## In2SeS (P6_3mc), 2D form, 1L
HSE06@PBE results
computed E_g (direct): 2.553 eV

## LiF, neutral missing F atom (VF), 54-atom supercell
r²SCAN results
mean outward relaxation of the nearest neighbours around the defect: 0.036 Å
maximum host-atom displacement: 0.036 Å

## HgRh2Li4Si (R3m), In replacing Si (InSi), site fraction 1/4
PET-MAD-S 1.6 (machine-learned potential) results
substitution energy E_sub: 0.60 eV

## MoK2O4 (Fd-3m), neutral missing O atom (VO), 28-atom supercell
r²SCAN results
mean outward relaxation of the nearest neighbours around the defect: 0.284 Å
maximum host-atom displacement: 0.285 Å

## TaHf(11-20) surface (R-3m), 6.1 Å thick
GGA-PBEsol results
computed bandgap: 0.00 eV

## PdK2C2 (P-3m1), neutral missing Pd atom (VPd), 30-atom supercell
r²SCAN results
mean outward relaxation of the nearest neighbours around the defect: 0.010 Å
maximum host-atom displacement: 0.096 Å

## trigonal Se (P3221), Bi substituting for Se, 3.7% Bi
r2SCAN+D3(BJ) results
remark: doubtful
total magnetic moment per cell: 0.189 μB
largest atomic spin magnetic moment: 0.034 μB

## Al3PAs2 (Imm2), neutral missing Al atom (VAl) (next to 3 As and 1 P), 54-atom supercell
GGA-PBEsol results
remark: doubtful: the moment doesn't fit the electron count, so bands are partly filled on this k-mesh
total magnetic moment per cell: 1.25 μB
largest atomic spin magnetic moment: 0.153 μB

## SnHfS4 (Imma), P replacing S (PS) (next to 1 Hf and 2 Sn), site fraction 1/16
GGA-PBE results
lattice parameter along the a axis: 7.278 Å
b lattice parameter: 7.467 Å
c: 10.82 Å
average of the 3 shortest interatomic distances from the doping site: 2.650 Å
ΔV/V (per-atom volumes): 1.776 %

## Sb4STe5 (P1), neutral Sb interstitial (Sb_i), 30-atom supercell
PBE+D3(BJ) results
maximum host-atom displacement: 2.669 Å

## Al7Co(110) surface (P2/m), 7.2 Å thick
r²SCAN results
remark: doubtful: it includes the strain energy of another functional's geometry
surface formation energy: 0.98 J m-2

## In2AlN3 (P3m1), neutral N vacancy (site 6 of 6), 48-atom cell, from the pure elements
PET-MAD-S 1.6+D3(BJ) (machine-learned potential) results
ΔE_f: 3.25 eV

## Sc2AlInO6 (R3)
MACE-MPA-0 (machine-learned potential) results
G_VRH: 82.39 GPa
Hill-averaged Young's modulus: 213.5 GPa
maximum zone-centre phonon frequency ω_max of the modelled cell: 634.0 cm-1
mixing energy relative to ScInO3 and ScAlO3 in the R3c structure: 25.34 meV atom⁻¹
ν_H: 0.296
longitudinal sound speed in the polycrystalline material: 7.713 km s⁻¹

## Al4GeO8(001) surface (C2/m), 15.1 Å thick
LAK results
remark: doubtful: it includes the strain energy of another functional's geometry
surface formation energy: 1.69 J m-2

## CsAg3S2 (C2/m), Cl substituting for S (site 1 of 2), 8.33% Cl
GGA-PBEsol results
lattice parameter along the a axis: 15.76 Å
b lattice parameter: 4.228 Å
c: 9.042 Å
average of the 4 shortest interatomic distances from the doping site: 2.906 Å
ΔV/V (per-atom volumes): 0.594 %

## Al3In3AuCuCo2 (Pm)
LAK results
N(E) within ~0.4 eV of E_F: 0.348 states/eV per atom